Relaxed structures from a DFT study of these cases:
- the Al-N pair (Al on Si's site and N off-centre on a vacant Ni site) in NiSi (Pnma); MnP type structure, 96-site supercell
- Al on Si's site in NiSi (Pnma); MnP type structure, 96-site supercell
- N off-centre on a vacant Ni site in NiSi (Pnma); MnP type structure, 96-site supercell

They can include metastable forms, forms that only their symmetry keeps from distorting, and reference structures, such as a clean host or a free molecule. Many lattices were held, and may come from another functional. Learned potentials proposed many of the starting structures, and made any amorphous part.

A supercell with N in place of Ni (1 N, 47 Ni and 48 Si atoms), relaxed in r2SCAN:
96
Lattice="0 0 -11.1399 0 -10.0301 -5.5699 -10.2255 0 -5.5699" pbc="T T T"
Ni -10.178 -9.195 -21.228
Si -9.304 -9.211 -19.033
Si -9.307 -5.853 -19.038
Ni -7.708 -7.539 -18.445
Ni -5.164 -7.539 -17.768
Si -6.769 -9.191 -17.163
Si -6.752 -5.839 -17.191
Si -8.597 -4.17 -16.285
Si -8.597 -0.845 -16.285
Si -8.579 -7.507 -16.241
Si -3.497 -7.491 -16.24
Ni -10.183 -9.192 -15.669
Ni -10.178 -5.85 -15.658
Ni -5.086 -5.746 -15.652
Ni -5.078 -9.157 -15.645
Ni -7.625 -9.178 -14.979
Ni -2.516 -9.15 -14.962
Ni -7.629 -5.811 -14.992
Ni -2.517 -5.837 -14.978
Ni -7.778 -2.508 -15.03
N -5.11 -2.508 -14.537
Si -6.033 -7.473 -14.411
Si -0.908 -7.512 -14.386
Si -6.013 -4.024 -14.428
Si -6.013 -0.991 -14.428
Si -9.307 -9.193 -13.468
Si -4.211 -9.156 -13.474
Si -9.304 -5.834 -13.463
Si -4.228 -5.825 -13.482
Si -9.345 -2.508 -13.444
Si -4.043 -2.508 -13.165
Ni -7.708 -7.506 -12.875
Ni -2.602 -7.498 -12.872
Ni -7.685 -4.164 -12.882
Ni -2.591 -4.224 -12.862
Ni -7.685 -0.851 -12.882
Ni -2.591 -0.791 -12.862
Ni -5.164 -7.507 -12.198
Ni -0.034 -7.529 -12.196
Ni -0.054 -4.181 -12.202
Ni -5.145 -4.252 -12.109
Ni -5.145 -0.763 -12.109
Si -6.752 -9.206 -11.621
Si -1.656 -9.187 -11.607
Si -6.769 -5.854 -11.593
Si -1.636 -5.873 -11.58
Si -6.727 -2.508 -11.607
Si -1.647 -2.508 -11.611
Si -3.497 -7.554 -10.67
Si -8.579 -7.538 -10.671
Si -8.575 -4.183 -10.683
Si -8.575 -0.832 -10.683
Si -3.46 -4.216 -10.634
Si -3.46 -0.799 -10.634
Ni -5.086 -9.299 -10.083
Ni -10.183 -5.853 -10.099
Ni -5.078 -5.889 -10.075
Ni -10.151 -2.508 -10.096
Ni -5.061 -2.508 -10.074
Ni -0.012 -2.508 -10.083
Ni -7.629 -9.234 -9.422
Ni -2.517 -9.208 -9.408
Ni -7.625 -5.867 -9.409
Ni -2.516 -5.895 -9.392
Ni -7.621 -2.508 -9.42
Ni -2.526 -2.508 -9.409
Si -6.033 -7.572 -8.841
Si -0.908 -7.533 -8.816
Si -6.024 -4.192 -8.839
Si -0.929 -4.195 -8.819
Si -6.024 -0.823 -8.839
Si -0.929 -0.82 -8.819
Si -4.228 -9.22 -7.912
Si -4.211 -5.889 -7.904
Si -9.3 -2.508 -7.892
Si -4.207 -2.508 -7.864
Ni -2.602 -7.548 -7.302
Ni -7.707 -4.17 -7.323
Ni -2.614 -4.194 -7.321
Ni -7.707 -0.845 -7.323
Ni -2.614 -0.821 -7.321
Ni -5.16 -4.208 -6.656
Ni -5.16 -0.807 -6.656
Ni -0.034 -7.516 -6.626
Ni -0.05 -4.181 -6.617
Ni -0.05 -0.834 -6.617
Si -1.636 -9.173 -6.01
Si -1.656 -5.858 -6.037
Si -6.677 -2.508 -5.99
Si -1.658 -2.508 -6.035
Si -3.467 -4.16 -5.139
Si -3.467 -0.855 -5.139
Ni -2.435 -2.508 -3.865
Si -0.896 -4.18 -3.254
Si -0.896 -0.835 -3.254
Ni -0.054 -0.834 -1.062

A supercell with N in place of Ni (1 N, 47 Ni and 48 Si atoms), relaxed in r2SCAN:
96
Lattice="0 0 -11.1399 0 -10.0301 -5.5699 -10.2255 0 -5.5699" pbc="T T T"
Ni -10.183 -9.189 -21.227
Si -9.313 -9.203 -19.031
Si -9.265 -5.824 -19.013
Ni -7.71 -7.524 -18.448
Ni -5.17 -7.506 -17.774
Si -6.767 -9.197 -17.194
Si -6.771 -5.819 -17.181
Si -3.494 -7.496 -16.26
Si -8.564 -7.498 -16.242
Si -8.638 -4.156 -16.237
Si -8.638 -0.859 -16.237
Ni -10.165 -9.17 -15.654
Ni -5.082 -9.184 -15.705
Ni -10.183 -5.856 -15.657
Ni -5.084 -5.779 -15.646
N -6.035 -2.508 -15.297
Ni -7.618 -9.192 -14.983
Ni -2.516 -9.166 -15.003
Ni -2.501 -5.871 -14.969
Ni -7.628 -5.791 -14.981
Ni -7.921 -2.508 -14.88
Si -6.044 -7.497 -14.42
Si -0.894 -7.523 -14.378
Si -6.049 -4.097 -14.418
Si -6.049 -0.919 -14.418
Si -4.194 -9.129 -13.534
Si -4.204 -5.867 -13.47
Si -9.313 -5.842 -13.461
Si -9.265 -9.221 -13.443
Si -9.445 -2.508 -13.36
Si -3.997 -2.508 -13.319
Ni -7.71 -7.522 -12.878
Ni -2.588 -7.517 -12.882
Ni -7.727 -4.176 -12.857
Ni -2.571 -4.243 -12.88
Ni -7.727 -0.839 -12.857
Ni -2.571 -0.773 -12.88
Ni -5.156 -4.147 -12.26
Ni -5.156 -0.868 -12.26
Ni -5.17 -7.539 -12.204
Ni -0.027 -7.518 -12.192
Ni -0.039 -4.181 -12.2
Si -6.771 -9.226 -11.611
Si -1.654 -9.181 -11.584
Si -1.628 -5.871 -11.597
Si -6.767 -5.848 -11.624
Si -6.778 -2.508 -11.595
Si -1.665 -2.508 -11.626
Si -8.564 -7.547 -10.672
Si -3.494 -7.55 -10.69
Si -8.592 -4.185 -10.667
Si -3.481 -4.186 -10.691
Si -8.592 -0.83 -10.667
Si -3.481 -0.829 -10.691
Ni -5.084 -9.266 -10.076
Ni -10.165 -5.875 -10.084
Ni -5.082 -5.861 -10.135
Ni -10.197 -2.508 -10.089
Ni -5.069 -2.508 -10.091
Ni -0.037 -2.508 -10.07
Ni -7.628 -9.254 -9.411
Ni -2.501 -9.174 -9.399
Ni -7.618 -5.853 -9.414
Ni -2.516 -5.88 -9.433
Ni -7.615 -2.508 -9.399
Ni -2.545 -2.508 -9.406
Si -6.044 -7.548 -8.85
Si -0.894 -7.522 -8.808
Si -6.022 -4.196 -8.834
Si -0.952 -4.205 -8.812
Si -6.022 -0.82 -8.834
Si -0.952 -0.81 -8.812
Si -4.194 -5.916 -7.964
Si -4.204 -9.178 -7.9
Si -9.32 -2.508 -7.894
Si -4.21 -2.508 -7.832
Ni -2.588 -7.529 -7.312
Ni -2.618 -4.198 -7.299
Ni -2.618 -0.817 -7.299
Ni -7.647 -4.041 -7.215
Ni -7.647 -0.974 -7.215
Ni -5.116 -4.31 -6.691
Ni -5.116 -0.705 -6.691
Ni -0.027 -7.527 -6.622
Ni -0.077 -4.216 -6.594
Ni -0.077 -0.799 -6.594
Si -1.628 -9.174 -6.027
Si -1.654 -5.864 -6.014
Si -1.67 -2.508 -6.039
Si -6.283 -2.508 -5.942
Si -3.484 -4.18 -5.099
Si -3.484 -0.835 -5.099
Ni -2.522 -2.508 -3.854
Si -0.891 -4.197 -3.26
Si -0.891 -0.818 -3.26
Ni -0.039 -0.834 -1.061

A supercell with N in place of Ni (1 N, 47 Ni and 48 Si atoms), relaxed in r2SCAN:
96
Lattice="0 0 -11.1399 0 -10.0301 -5.5699 -10.2255 0 -5.5699" pbc="T T T"
Ni -10.203 -9.188 -21.216
Si -9.338 -9.186 -19.035
Si -9.279 -5.856 -19.031
Ni -7.709 -7.527 -18.455
Ni -5.149 -7.504 -17.766
Si -6.729 -9.205 -17.215
Si -6.774 -5.855 -17.167
Si -8.594 -7.529 -16.278
Si -3.477 -7.481 -16.233
Si -8.569 -4.189 -16.226
Si -8.569 -0.826 -16.226
Ni -10.18 -9.177 -15.67
Ni -5.062 -9.183 -15.697
Ni -10.203 -5.857 -15.646
Ni -5.084 -5.783 -15.649
Ni -10.177 -2.508 -15.64
Ni -7.611 -9.164 -15.001
Ni -2.524 -9.191 -14.984
Ni -7.659 -5.904 -14.971
Ni -2.531 -5.764 -14.992
Ni -7.61 -2.508 -14.967
Si -6.007 -7.505 -14.398
Si -0.942 -7.504 -14.397
Si -6.144 -4.191 -14.437
Si -6.144 -0.825 -14.437
Si -9.279 -9.189 -13.461
Si -4.194 -9.175 -13.497
Si -9.338 -5.859 -13.465
Si -4.192 -5.837 -13.456
Si -4.093 -2.508 -13.527
Si -9.334 -2.508 -13.448
Ni -7.709 -7.518 -12.885
Ni -2.601 -7.516 -12.873
Ni -7.739 -4.185 -12.867
Ni -7.739 -0.83 -12.867
Ni -2.565 -4.191 -12.849
Ni -2.565 -0.825 -12.849
Ni -5.14 -4.111 -12.288
Ni -5.14 -0.904 -12.288
Ni -5.149 -7.542 -12.196
Ni -0.055 -7.52 -12.199
Ni -0.019 -4.195 -12.167
Si -6.774 -9.19 -11.597
Si -1.659 -9.21 -11.604
Si -1.646 -5.863 -11.592
Si -6.729 -5.84 -11.645
Si -6.783 -2.508 -11.6
Si -1.625 -2.508 -11.588
Si -3.477 -7.565 -10.663
Si -8.594 -7.516 -10.708
Si -8.57 -4.2 -10.667
Si -3.483 -4.174 -10.688
Si -8.57 -0.815 -10.667
Si -3.483 -0.841 -10.688
Ni -5.084 -9.262 -10.079
Ni -10.18 -5.868 -10.1
Ni -5.062 -5.862 -10.127
Ni -10.088 -2.508 -10.051
Ni -5.078 -2.508 -10.106
Ni -2.531 -9.281 -9.422
Ni -7.659 -9.142 -9.401
Ni -7.611 -5.882 -9.431
Ni -2.524 -5.855 -9.414
Ni -7.613 -2.508 -9.402
Ni -2.543 -2.508 -9.387
Si -6.041 -4.204 -8.859
Si -6.041 -0.811 -8.859
Si -6.007 -7.54 -8.828
Si -0.942 -7.541 -8.827
Si -0.951 -4.172 -8.797
Si -0.951 -0.843 -8.797
Si -4.192 -9.208 -7.886
Si -4.194 -5.87 -7.927
Si -4.268 -2.508 -7.873
Si -9.263 -2.508 -7.836
Ni -2.601 -7.529 -7.303
Ni -7.691 -4.162 -7.284
Ni -7.691 -0.853 -7.284
Ni -2.633 -4.111 -7.228
Ni -2.633 -0.904 -7.228
Ni -5.194 -4.258 -6.697
Ni -5.194 -0.757 -6.697
Ni -0.055 -7.525 -6.63
Ni -0.048 -4.199 -6.612
Ni -0.048 -0.816 -6.612
Si -1.646 -9.182 -6.022
Si -1.659 -5.835 -6.034
Si -1.552 -2.508 -5.994
Si -6.62 -2.508 -5.949
Si -3.651 -4.06 -5.059
Si -3.651 -0.955 -5.059
N -4.025 -2.508 -4.205
Ni -2.166 -2.508 -3.739
Si -0.827 -4.231 -3.208
Si -0.827 -0.784 -3.208
Ni -0.019 -0.82 -1.027

A supercell with N in place of Si (1 N, 48 Ni and 47 Si atoms), relaxed in r2SCAN:
96
Lattice="0 0 -11.1399 0 -10.0301 -5.5699 -10.2255 0 -5.5699" pbc="T T T"
Ni -10.178 -9.196 -21.224
Si -9.288 -9.218 -19.029
Si -9.329 -5.852 -19.041
Ni -7.708 -7.533 -18.441
Ni -5.157 -7.53 -17.752
Si -6.751 -9.185 -17.162
Si -6.75 -5.846 -17.17
Si -8.585 -4.165 -16.267
Si -8.585 -0.85 -16.267
Si -8.582 -7.502 -16.232
Si -3.486 -7.494 -16.23
Ni -10.191 -9.217 -15.658
Ni -10.178 -5.849 -15.654
Ni -10.214 -2.508 -15.682
Ni -5.07 -9.136 -15.623
Ni -5.083 -5.751 -15.622
Ni -7.633 -9.173 -14.985
Ni -2.511 -9.178 -14.977
Ni -7.614 -5.805 -14.984
Ni -2.531 -5.82 -14.978
Ni -7.609 -2.508 -15.015
Si -6.026 -7.467 -14.387
Si -0.912 -7.51 -14.392
Si -5.812 -3.966 -14.254
Si -5.812 -1.049 -14.254
N -4.658 -2.508 -14.067
Si -9.329 -9.193 -13.471
Si -4.197 -9.167 -13.466
Si -9.288 -5.827 -13.459
Si -9.302 -2.508 -13.499
Si -4.22 -5.808 -13.428
Ni -7.708 -7.512 -12.871
Ni -2.597 -7.497 -12.871
Ni -7.668 -4.138 -12.879
Ni -7.668 -0.878 -12.879
Ni -2.59 -4.245 -12.837
Ni -2.59 -0.77 -12.837
Ni -5.157 -7.515 -12.182
Ni -0.029 -7.532 -12.194
Ni -0.043 -4.171 -12.198
Ni -5.205 -4.237 -12.059
Ni -5.205 -0.778 -12.059
Si -6.75 -9.2 -11.6
Si -1.633 -9.183 -11.619
Si -6.751 -5.86 -11.593
Si -1.629 -5.859 -11.589
Si -6.735 -2.508 -11.556
Si -1.696 -2.508 -11.641
Si -3.486 -7.551 -10.66
Si -8.582 -7.544 -10.662
Si -8.572 -4.173 -10.672
Si -3.464 -4.179 -10.669
Si -8.572 -0.842 -10.672
Si -3.464 -0.836 -10.669
Ni -5.083 -9.295 -10.052
Ni -5.07 -5.909 -10.054
Ni -10.191 -5.828 -10.088
Ni -10.198 -2.508 -10.093
Ni -5.056 -2.508 -10.074
Ni -7.614 -9.241 -9.414
Ni -2.531 -9.225 -9.408
Ni -7.633 -5.872 -9.415
Ni -2.511 -5.867 -9.407
Ni -7.618 -2.508 -9.393
Ni -2.505 -2.508 -9.389
Si -6.026 -7.578 -8.817
Si -0.912 -7.535 -8.822
Si -6.024 -4.203 -8.849
Si -0.91 -4.179 -8.823
Si -6.024 -0.812 -8.849
Si -0.91 -0.836 -8.823
Si -4.22 -9.237 -7.858
Si -4.197 -5.878 -7.896
Si -9.322 -2.508 -7.91
Si -4.199 -2.508 -7.901
Ni -2.597 -7.549 -7.301
Ni -7.723 -4.21 -7.34
Ni -2.589 -4.188 -7.318
Ni -7.723 -0.806 -7.34
Ni -2.589 -0.827 -7.318
Ni -5.168 -4.205 -6.683
Ni -5.168 -0.81 -6.683
Ni -0.029 -7.513 -6.624
Ni -0.026 -4.159 -6.621
Ni -0.026 -0.856 -6.621
Si -6.819 -2.508 -6.131
Si -1.629 -9.186 -6.019
Si -1.633 -5.862 -6.049
Si -1.673 -2.508 -6.001
Si -3.465 -4.213 -5.184
Si -3.465 -0.802 -5.184
Ni -5.07 -2.508 -4.805
Ni -2.773 -2.508 -3.782
Si -0.967 -4.137 -3.25
Si -0.967 -0.878 -3.25
Ni -0.043 -0.844 -1.058

A supercell with N in place of Si (1 N, 48 Ni and 47 Si atoms), relaxed in r2SCAN:
96
Lattice="0 0 -11.1399 0 -10.0301 -5.5699 -10.2255 0 -5.5699" pbc="T T T"
Ni -10.192 -9.197 -21.233
Si -9.315 -9.199 -19.034
Si -9.299 -5.852 -19.034
Ni -7.704 -7.547 -18.444
Ni -5.151 -7.536 -17.769
Si -6.69 -9.245 -17.206
Si -6.759 -5.863 -17.178
Si -8.582 -7.527 -16.255
Si -3.467 -7.525 -16.25
Si -8.572 -4.184 -16.242
Si -8.572 -0.831 -16.242
Ni -10.184 -9.192 -15.66
Ni -5.059 -9.191 -15.654
Ni -5.073 -5.86 -15.665
Ni -10.192 -5.848 -15.663
Ni -10.158 -2.508 -15.637
Ni -7.618 -9.19 -14.991
Ni -2.517 -9.204 -14.986
Ni -7.623 -5.853 -14.98
Ni -2.524 -5.844 -14.977
Ni -7.611 -2.508 -14.974
Si -6.016 -7.517 -14.385
Si -0.922 -7.521 -14.394
Si -6.018 -4.169 -14.414
Si -6.018 -0.846 -14.414
Si -9.299 -9.193 -13.464
Si -4.19 -9.189 -13.457
Si -9.315 -5.846 -13.464
Si -4.208 -5.807 -13.445
Si -9.303 -2.508 -13.449
N -3.742 -2.508 -13.35
Ni -7.704 -7.499 -12.874
Ni -2.6 -7.51 -12.876
Ni -7.697 -4.172 -12.883
Ni -2.634 -4.084 -12.863
Ni -2.634 -0.931 -12.863
Ni -7.697 -0.843 -12.883
Ni -5.109 -4.027 -12.253
Ni -5.109 -0.988 -12.253
Ni -5.151 -7.509 -12.199
Ni -0.044 -7.517 -12.2
Ni -0.034 -4.172 -12.188
Si -6.759 -9.182 -11.608
Si -1.65 -9.19 -11.603
Si -6.69 -5.8 -11.636
Si -1.652 -5.819 -11.628
Si -6.775 -2.508 -11.585
Si -1.615 -2.508 -11.543
Si -8.582 -7.519 -10.685
Si -3.467 -7.52 -10.68
Si -8.579 -4.183 -10.68
Si -3.48 -4.159 -10.658
Si -3.48 -0.856 -10.658
Si -8.579 -0.832 -10.68
Ni -5.073 -9.185 -10.095
Ni -10.184 -5.853 -10.09
Ni -5.059 -5.854 -10.084
Ni -10.198 -2.508 -10.077
Ni -5.07 -2.508 -10.074
Ni -7.623 -9.193 -9.41
Ni -2.524 -9.201 -9.408
Ni -7.618 -5.856 -9.421
Ni -2.517 -5.841 -9.416
Ni -7.629 -2.508 -9.405
Ni -2.506 -2.508 -9.373
Si -6.016 -7.528 -8.815
Si -0.922 -7.524 -8.825
Si -6.025 -4.188 -8.817
Si -0.909 -4.18 -8.802
Si -6.025 -0.828 -8.817
Si -0.909 -0.835 -8.802
Si -4.208 -9.238 -7.875
Si -4.19 -5.856 -7.887
Si -9.32 -2.508 -7.899
Si -4.213 -2.508 -7.876
Ni -2.6 -7.535 -7.306
Ni -7.712 -4.181 -7.304
Ni -2.599 -4.173 -7.284
Ni -7.712 -0.834 -7.304
Ni -2.599 -0.842 -7.284
Ni -0.044 -7.528 -6.63
Ni -5.158 -4.201 -6.631
Ni -0.048 -4.179 -6.61
Ni -5.158 -0.814 -6.631
Ni -0.048 -0.836 -6.61
Si -1.652 -9.226 -6.058
Si -1.65 -5.855 -6.033
Si -6.746 -2.508 -6.049
Si -1.659 -2.508 -5.995
Si -3.495 -4.173 -5.096
Si -3.495 -0.842 -5.096
Ni -5.109 -2.508 -4.555
Ni -2.654 -2.508 -3.754
Si -0.919 -4.186 -3.24
Si -0.919 -0.829 -3.24
Ni -0.034 -0.843 -1.048

A supercell with interstitial N (1 N, 48 Ni and 48 Si atoms), relaxed in r2SCAN:
97
Lattice="0 0 -11.1399 0 -10.0301 -5.5699 -10.2255 0 -5.5699" pbc="T T T"
Ni -10.199 -9.194 -21.211
Si -9.349 -9.194 -19.028
Si -9.292 -5.847 -19.025
Ni -7.712 -7.548 -18.444
Ni -5.146 -7.539 -17.775
Si -6.758 -5.871 -17.19
Si -6.737 -9.194 -17.149
Si -3.463 -7.508 -16.272
Si -8.586 -7.539 -16.246
Si -8.554 -4.188 -16.244
Si -8.599 -0.829 -16.241
Ni -10.215 -9.194 -15.684
Ni -5.079 -5.851 -15.675
Ni -10.16 -2.544 -15.679
Ni -5.031 -9.194 -15.619
Ni -10.152 -5.833 -15.636
Ni -2.463 -9.194 -15.085
Ni -7.604 -9.194 -14.967
Ni -7.624 -5.867 -14.981
Ni -2.509 -5.844 -15.004
Ni -7.628 -2.499 -14.976
Si -6.023 -7.492 -14.384
Si -0.89 -7.446 -14.402
Si -6.043 -4.187 -14.389
Si -6.028 -0.822 -14.402
Si -9.322 -9.194 -13.488
Si -9.295 -5.858 -13.451
Si -4.209 -5.814 -13.487
Si -9.292 -2.511 -13.455
Si -4.215 -2.515 -13.455
Si -4.443 -9.194 -13.367
N -2.744 -9.194 -13.17
Ni -7.714 -7.539 -12.865
Ni -7.711 -4.172 -12.875
Ni -2.597 -4.167 -12.872
Ni -7.712 -0.811 -12.874
Ni -2.595 -0.847 -12.901
Ni -2.561 -7.25 -12.788
Ni -0.041 -7.509 -12.197
Ni -5.188 -7.44 -12.162
Ni -5.169 -4.179 -12.191
Ni -0.017 -4.177 -12.185
Ni -5.146 -0.82 -12.205
Si -1.66 -9.194 -11.706
Si -6.757 -9.194 -11.583
Si -6.787 -5.837 -11.595
Si -6.758 -2.488 -11.62
Si -1.629 -2.509 -11.616
Si -1.612 -5.757 -11.522
Si -8.599 -7.53 -10.671
Si -8.554 -4.17 -10.674
Si -3.483 -4.173 -10.679
Si -3.463 -0.85 -10.702
Si -8.586 -0.82 -10.677
Si -3.484 -7.445 -10.641
Ni -5.044 -9.194 -10.124
Ni -10.16 -5.814 -10.109
Ni -5.094 -5.828 -10.073
Ni -10.152 -2.526 -10.066
Ni -5.079 -2.508 -10.105
Ni -2.52 -9.194 -9.499
Ni -7.647 -9.194 -9.399
Ni -7.628 -5.86 -9.406
Ni -2.512 -5.809 -9.366
Ni -7.624 -2.492 -9.411
Ni -2.509 -2.514 -9.434
Si -6.028 -7.536 -8.832
Si -0.911 -7.517 -8.84
Si -6.043 -4.171 -8.819
Si -0.898 -4.168 -8.796
Si -6.023 -0.866 -8.814
Si -0.89 -0.913 -8.832
Si -4.176 -9.194 -7.929
Si -4.215 -5.844 -7.885
Si -9.295 -2.5 -7.881
Si -4.209 -2.545 -7.917
Ni -2.595 -7.511 -7.331
Ni -7.711 -4.186 -7.305
Ni -2.597 -4.192 -7.302
Ni -7.714 -0.82 -7.295
Ni -2.561 -1.109 -7.218
Ni -0.04 -7.527 -6.633
Ni -5.169 -4.18 -6.621
Ni -0.017 -4.181 -6.615
Ni -5.188 -0.919 -6.592
Ni -0.041 -0.85 -6.627
Si -1.635 -9.194 -6.079
Si -1.629 -5.849 -6.046
Si -1.612 -2.601 -5.953
Si -6.787 -2.521 -6.025
Si -3.483 -4.186 -5.11
Si -3.484 -0.913 -5.071
Ni -5.094 -2.531 -4.503
Ni -2.512 -2.549 -3.796
Si -0.911 -0.841 -3.27
Si -0.898 -4.191 -3.227
Ni -0.04 -0.832 -1.063

A supercell with interstitial N (1 N, 48 Ni and 48 Si atoms), relaxed in r2SCAN:
97
Lattice="0 0 -11.1399 0 -10.0301 -5.5699 -10.2255 0 -5.5699" pbc="T T T"
Ni -10.17 -9.17 -21.224
Si -9.291 -9.206 -19.029
Si -9.326 -5.86 -19.036
Ni -7.709 -7.514 -18.45
Ni -5.158 -7.54 -17.77
Si -6.778 -9.196 -17.158
Si -6.755 -5.86 -17.17
Si -8.577 -7.512 -16.259
Si -3.468 -7.526 -16.256
Si -8.597 -4.188 -16.218
Si -8.591 -0.818 -16.228
Ni -10.206 -9.17 -15.665
Ni -5.065 -9.164 -15.67
Ni -10.162 -5.881 -15.65
Ni -5.08 -5.861 -15.668
Ni -10.181 -2.504 -15.66
Ni -7.67 -9.165 -14.976
Ni -2.507 -9.196 -14.968
Ni -2.52 -5.865 -14.988
Ni -7.62 -5.842 -14.962
Ni -7.626 -2.501 -14.965
Si -6.042 -7.517 -14.389
Si -0.918 -7.531 -14.388
Si -6.017 -4.183 -14.39
Si -6.031 -0.81 -14.421
Si -9.323 -9.185 -13.458
Si -4.209 -9.194 -13.484
Si -4.196 -5.882 -13.495
Si -9.321 -2.495 -13.452
Si -9.286 -5.829 -13.443
Si -4.192 -2.476 -13.428
Ni -7.716 -7.505 -12.863
Ni -2.603 -7.548 -12.889
Ni -2.592 -4.201 -12.904
Ni -2.609 -0.794 -12.876
Ni -7.674 -4.082 -12.81
Ni -7.683 -0.87 -12.817
Ni -5.098 -0.669 -12.29
Ni -5.17 -7.515 -12.206
Ni -0.032 -7.546 -12.201
Ni -5.113 -4.228 -12.231
Ni -0.067 -4.238 -12.161
Si -6.479 -2.432 -11.678
Si -6.777 -9.19 -11.614
Si -1.649 -9.196 -11.613
Si -1.607 -5.92 -11.622
Si -6.755 -5.815 -11.606
Si -1.631 -2.488 -11.642
Si -3.276 -4.338 -10.757
Si -8.566 -7.497 -10.669
Si -3.504 -7.504 -10.696
Si -8.657 -4.18 -10.69
Si -3.492 -0.839 -10.665
Si -8.681 -0.841 -10.615
Ni -5.084 -9.176 -10.142
Ni -10.19 -5.872 -10.092
Ni -5.069 -5.758 -10.076
Ni -4.694 -2.92 -10.036
N -6.344 -2.088 -9.965
Ni -7.619 -9.176 -9.401
Ni -2.514 -9.162 -9.439
Ni -2.479 -5.926 -9.387
Ni -7.641 -5.793 -9.41
Ni -2.418 -2.514 -9.43
Ni -7.964 -2.635 -9.261
Si -6.134 -0.743 -8.884
Si -6.034 -7.474 -8.848
Si -0.883 -7.528 -8.792
Si -0.894 -4.206 -8.829
Si -0.903 -0.821 -8.825
Si -6.062 -4.189 -8.737
Si -4.189 -9.11 -7.983
Si -4.18 -5.865 -7.869
Si -4.1 -2.539 -7.865
Si -9.465 -2.513 -7.75
Ni -2.583 -7.526 -7.301
Ni -2.578 -4.207 -7.3
Ni -7.743 -0.824 -7.284
Ni -2.607 -0.815 -7.312
Ni -7.741 -4.198 -7.243
Ni -5.177 -0.874 -6.718
Ni -0.034 -7.513 -6.611
Ni -5.156 -4.17 -6.603
Ni -0.058 -4.183 -6.634
Ni -0.051 -0.822 -6.631
Si -1.665 -2.498 -6.053
Si -1.655 -9.178 -6.004
Si -1.643 -5.859 -6.027
Si -6.781 -2.501 -6.03
Si -3.472 -4.181 -5.099
Si -3.501 -0.826 -5.133
Ni -5.08 -2.503 -4.519
Ni -0.049 -2.505 -4.496
Ni -2.535 -2.49 -3.844
Si -0.933 -4.209 -3.259
Si -0.945 -0.798 -3.248
Ni -0.072 -0.777 -1.026

A supercell with interstitial N (1 N, 48 Ni and 48 Si atoms), relaxed in r2SCAN:
97
Lattice="0 0 -11.1399 0 -10.0301 -5.5699 -10.2255 0 -5.5699" pbc="T T T"
Ni -10.17 -9.224 -21.224
Si -9.296 -9.241 -19.019
Si -9.315 -5.864 -19.006
Ni -7.709 -7.54 -18.453
Ni -5.156 -7.531 -17.76
Si -6.762 -9.213 -17.187
Si -6.744 -5.858 -17.197
Si -8.556 -7.536 -16.276
Si -8.581 -4.179 -16.271
Si -3.48 -7.557 -16.233
Ni -10.183 -5.941 -15.772
Ni -10.183 -2.418 -15.772
Ni -10.17 -9.164 -15.654
Ni -5.084 -9.2 -15.661
Ni -5.064 -5.869 -15.668
Ni -7.626 -9.177 -14.979
Ni -2.511 -9.229 -14.976
Ni -7.61 -5.849 -15.011
Ni -7.61 -2.509 -15.011
Ni -2.519 -5.892 -14.943
Si -0.907 -7.584 -14.366
Si -6.027 -7.518 -14.39
Si -5.972 -4.179 -14.432
Si -6.027 -0.84 -14.39
Si -4.215 -9.201 -13.472
Si -4.193 -5.874 -13.455
Si -9.284 -5.769 -13.525
N -10.093 -4.179 -13.526
Si -9.284 -2.59 -13.525
Si -4.193 -2.485 -13.455
Si -9.296 -9.147 -13.449
Ni -2.605 -7.579 -12.886
Ni -7.704 -7.468 -12.859
Ni -7.52 -4.179 -12.855
Ni -2.59 -4.179 -12.88
Ni -7.704 -0.891 -12.859
Ni -2.605 -0.78 -12.886
Ni -0.029 -7.573 -12.21
Ni -5.168 -7.522 -12.193
Ni -5.085 -4.179 -12.204
Ni -0.054 -4.179 -12.196
Ni -5.168 -0.837 -12.193
Si -1.652 -5.894 -11.664
Si -1.652 -2.465 -11.664
Si -6.762 -9.175 -11.617
Si -1.614 -9.22 -11.602
Si -6.733 -5.831 -11.568
Si -6.733 -2.527 -11.568
Si -8.582 -7.515 -10.653
Si -3.48 -7.544 -10.708
Si -8.568 -4.179 -10.685
Si -3.463 -4.179 -10.673
Si -8.582 -0.844 -10.653
Si -3.48 -0.814 -10.708
Ni -5.084 -9.188 -10.091
Ni -5.054 -5.849 -10.075
Ni -5.054 -2.509 -10.075
Ni -10.193 -5.923 -10.009
Ni -10.193 -2.435 -10.009
Ni -7.626 -9.211 -9.409
Ni -2.511 -9.16 -9.406
Ni -2.525 -5.907 -9.423
Ni -7.623 -5.845 -9.383
Ni -7.623 -2.513 -9.383
Ni -2.525 -2.452 -9.423
Si -1.114 -4.179 -9.179
Si -6.026 -7.521 -8.817
Si -0.883 -7.489 -8.798
Si -6.019 -4.179 -8.812
Si -0.883 -0.869 -8.798
Si -6.026 -0.838 -8.817
Si -4.215 -9.187 -7.902
Si -4.198 -5.855 -7.877
Si -9.315 -2.494 -7.866
Si -4.198 -2.504 -7.877
Ni -2.598 -7.533 -7.308
Ni -7.708 -4.179 -7.307
Ni -7.709 -0.818 -7.313
Ni -2.598 -0.825 -7.308
Ni -2.667 -4.179 -7.25
Ni -0.018 -7.435 -6.631
Ni -5.16 -4.179 -6.614
Ni -0.018 -0.923 -6.631
Ni -5.156 -0.827 -6.62
Ni -0.326 -4.179 -6.134
Si -6.744 -2.501 -6.057
Si -1.614 -9.169 -6.033
Si -1.705 -5.929 -5.966
Si -1.705 -2.43 -5.966
Si -3.477 -4.179 -5.063
Si -8.556 -0.823 -5.136
Si -3.48 -0.801 -5.093
Ni -5.064 -2.49 -4.528
Ni -2.519 -2.466 -3.804
Si -0.919 -4.179 -3.288
Si -0.907 -0.775 -3.226
Ni -0.029 -0.786 -1.07
